Calculated properties

1. C₂₂H₃₄Cu₂I₂O₄S₄ (space group C2/m, No. 12): r²SCAN+rVV10 m_e* at 5° from c 2.3 m_0, electron eff. mass (5° off the (100) normal) 30 m_0